Computed values

Q: What does PBEsol give for orthorhombic IrGe (#62)?
A: The density of states within about 0.4 eV of the Fermi level is 0.529 states/eV per atom.

Q: What does PBEsol give for monoclinic ordered AgAl₀.₅In₀.₅Se₂ (#4) ((2+2) SL)?
A: The formation energy is -0.40 eV/atom.

Q: What does PBEsol give for orthorhombic CdSiAsP (#24) ((1+1) SL)?
A: The formation energy is -0.14 eV/atom.

Q: What does r2SCAN give for VPdPt4 (C2/m)?
A: The volume is 14.8 Å³/atom.

Task: estimate the r2SCAN result for CaPd2GeSi (P4/nmm).
Answer: formation energy -0.74 eV/atom

Task: estimate the PET-OMAD-S (machine-learned potential) result for tetragonal SrPt₃C (#99).
Answer: elastic constant C44 46.93 GPa, highest zone-centre vibration of the computed cell 595.4 cm⁻¹, Poisson's ratio (Hill average) 0.338, longitudinal speed of sound in a polycrystal 4.146 km/s, transverse speed of sound in a polycrystal 2.051 km/s and elastic Debye temperature 273.0 K

Task: estimate the r²SCAN+rVV10 result for orthorhombic ordered Hf₂CrZn₀.₅Cd₀.₅ (#47) ((2+2) SL).
Answer: density of states within about 0.4 eV of the Fermi level 0.954 states/eV per atom

Q: What does PET-OMAD-S (machine-learned potential) give for orthorhombic Nb₅V₅Pd₂ (#47) ((1+1) SL)?
A: The shear modulus (Hill average) is 38.37 GPa, the Young's modulus (Hill average) is 107.0 GPa, the Poisson's ratio (Hill average) is 0.394, the longitudinal speed of sound in a polycrystal is 5.107 km/s, the transverse speed of sound in a polycrystal is 2.134 km/s and the elastic Debye temperature is 289.4 K.

Q: What does r2SCAN give for tetragonal BSi₂As (#122)?
A: The formation energy is -0.09 eV/atom.

Task: estimate the PBEsol result for tetragonal YCoFeSi₂ (#119).
Answer: density of states within about 0.4 eV of the Fermi level 0.613 states/eV per atom

Q: What does HSE06 give for hexagonal AgCu₆In (#187) (remark: doubtful: it includes the strain energy of another functional's geometry)?
A: The formation energy is 0.01 eV/atom.

Task: estimate the r²SCAN+D3(BJ) result for TaSeS (R-3m) (4 + 4 superlattice).
Answer: volume 21.1 Å³/atom

Task: estimate the PBEsol result for orthorhombic Zr₂Ti₂Ag (#67) ((2+2) SL) (remark: doubtful: this method may have relaxed the cell to another structure than the given one).
Answer: density of states within about 0.4 eV of the Fermi level 1.106 states/eV per atom

Task: estimate the PBE0@PBE result for monoclinic LaCN₂Br (#11).
Answer: calculated band gap 6.03 eV

Q: What does PBEsol give for orthorhombic NbNi (#51)?
A: The volume is 13.8 Å³/atom.

Q: What does PBEsol give for tetragonal FeCo₂Ir₂ZnGa₂ (#123) ((2+2) SL)?
A: The bulk modulus is 227 GPa.

Task: estimate the HSE06 result for monoclinic MnWO₄ (#13) (remark: not the ground state).
Answer: net magnetic moment 0.83 μB/atom

Task: estimate the PET-OMAD-S (machine-learned potential) result for tetragonal CsSrSb (#129).
Answer: formation energy -0.81 eV/atom

Task: estimate the r²SCAN+SOC result for rhombohedral Ca₄Zn₂Al (#166) (remark: doubtful: it includes the strain energy of another functional's geometry).
Answer: formation energy -0.16 eV/atom

Task: estimate the PBEsol result for HfZrTiAlN (Amm2) (1 + 1 superlattice).
Answer: formation energy -1.04 eV/atom

Task: estimate the r2SCAN result for MgHf2In (P4/mmm).
Answer: density of states within about 0.4 eV of the Fermi level 0.766 states/eV per atom

Q: What does TM give for orthorhombic ordered Zr₀.₅Ti₀.₅NiPd (#65) ((1+1) SL)?
A: The calculated band gap is 0.00 eV.

Task: estimate the PBEsol+SOC result for a nanosheet of PbAt₂ (bilayer, parallel stacking, At above subsurface At).
Answer: calculated band gap 0.79 eV

Q: What does optPBE-vdW give for orthorhombic Nb₂B₃ (#63) (remark: doubtful: it includes the strain energy of another functional's geometry)?
A: The formation energy is -0.74 eV/atom.